Simulation summary

[r2SCAN+rVV10] polar Pca2_1 ZrO2(001) slab between the (110) faces of two tungsten electrodes shorted together, 8 cation planes thick, bcc W strained to fit the film, abrupt single-domain model, polarization counted from cubic fluorite, polarized from bottom to top, with one O moved from the film's outermost layer into the electrode at the top interface, one per 80 Å², neutral cell, planes counted from the interface that the polarization points away from (remark: not checked against measurements): out-of-plane polar displacement of cations relative to anions in cation layer 2 = 0.27 Å, out-of-plane polar displacement of cations relative to anions in cation layer 3 = 0.29 Å, out-of-plane polar displacement of cations relative to anions in cation layer 4 = 0.29 Å, out-of-plane polar displacement of cations relative to anions in cation layer 5 = 0.29 Å, out-of-plane polar displacement of cations relative to anions in cation layer 6 = 0.30 Å, out-of-plane polar displacement of cations relative to anions in cation layer 7 = 0.30 Å
[r2SCAN+rVV10] a shorted capacitor of polar (Pca21) Hf0.5Zr0.5O2 (001) between Ta(110) electrodes, 8 cation planes thick, ordered alloy, bcc Ta strained to fit the film, abrupt single-domain model, polarization counted from cubic fluorite, polarized from bottom to top, with one O moved from the film's outermost layer into the electrode at the bottom interface, one per 79 Å², neutral cell, planes counted from the interface that the polarization points away from (remark: not checked against measurements): out-of-plane polar displacement of cations relative to anions in cation layer 2 = 0.33 Å, out-of-plane polar displacement of cations relative to anions in cation layer 3 = 0.32 Å, out-of-plane polar displacement of cations relative to anions in cation layer 4 = 0.32 Å, out-of-plane polar displacement of cations relative to anions in cation layer 5 = 0.32 Å, out-of-plane polar displacement of cations relative to anions in cation layer 6 = 0.33 Å, out-of-plane polar displacement of cations relative to anions in cation layer 7 = 0.33 Å
[r2SCAN+rVV10] a shorted capacitor of polar (Pca21) Hf0.5Zr0.5O2 (001) between Si-ended CoSi2(001) electrodes, 8 cation planes thick, ordered alloy, fluorite-type CoSi2 strained to fit the film, abrupt single-domain model, polarization counted from cubic fluorite, with 1/2 O removed and 1/2 F added for each outermost cation at its top interface, polarized toward the top interface, planes counted from the interface that the polarization points away from (remark: not checked against measurements; the electrode is strained by up to 5.1%): out-of-plane polar displacement of cations relative to anions in cation layer 2 = 0.30 Å, out-of-plane polar displacement of cations relative to anions in cation layer 3 = 0.30 Å, out-of-plane polar displacement of cations relative to anions in cation layer 4 = 0.30 Å, out-of-plane polar displacement of cations relative to anions in cation layer 5 = 0.31 Å, out-of-plane polar displacement of cations relative to anions in cation layer 6 = 0.32 Å, out-of-plane polar displacement of cations relative to anions in cation layer 7 = 0.31 Å
[r2SCAN+rVV10] polar Pca2_1 Hf0.5Zr0.5O2(001) slab between the (110) faces of two molybdenum electrodes shorted together, 8 cation planes thick, ordered alloy, bcc Mo strained to fit the film, abrupt single-domain model, polarization counted from cubic fluorite, with W in place of the metal of the electrode's first plane at its top interface, polarized toward the top interface, planes counted from the interface that the polarization points away from (remark: not checked against measurements): out-of-plane polar displacement of cations relative to anions in cation layer 2 = 0.29 Å, out-of-plane polar displacement of cations relative to anions in cation layer 3 = 0.30 Å, out-of-plane polar displacement of cations relative to anions in cation layer 4 = 0.30 Å, out-of-plane polar displacement of cations relative to anions in cation layer 5 = 0.31 Å, out-of-plane polar displacement of cations relative to anions in cation layer 6 = 0.31 Å, out-of-plane polar displacement of cations relative to anions in cation layer 7 = 0.31 Å